Calculated properties

## MoCl₅(ads) → MoCl₄(ads) + Cl(ads) on Mo(110) at a CH₃ precoverage of 3.6 nm⁻², 1.12 nm² cell
harmonic transition-state theory on RPBE//rev-vdW-DF2 results
remark: the saddle has no imaginary mode on a rigid slab; the layer rearranges into a higher form than its reference, and a lower one may exist; may be too fast, as any rise to the separated fragments isn't counted
log10 of the reactive uptake coefficient at 300 °C, excluding site blocking by the layer: 0.0